Si(110) with an on-top H monolayer (one per top Si) plus an additional 1.6 HF per nm², recoil ejection of F from the surface, kick along the outward normal to the F atom, which has 1 F-Si bond to the surface and is outermost, 1.25 nm² cell at 0 K by r2SCAN molecular dynamics (remark: not checked against measurements) → estimated final outward KE of escaped F2(SiH) following a recoil of 5.548 eV 0.39 eV, estimated final outward KE of escaped F2(SiH) following a recoil of 6.873 eV 0.78 eV, estimated final outward KE of escaped F2(SiH) following a recoil of 7.65 eV 0.75 eV, estimated outward kinetic energy of the ejected F atom after a recoil of 9.495 eV 0.69 eV